DFT results

Crystal	Space group	System	Method	Calculated band gap [eV]	measured
TiMo2SnS8	C2/m	under biaxial strain of +1.6% in the (001) plane, other dimensions fixed	DFT-PBE	0.00	-
YScO3	P2/m	-	DFT-r2SCAN	3.99	YScO3 (phase not stated): band gap = 5.8 eV (film, co-sputtered on Ge)